Computed values

[r²SCAN] Sc3AuN [Imma], (001) slab: work function φ = 2.79 eV
[r²SCAN] SrPtSi [P213], (210) slab: work function φ = 3.52 eV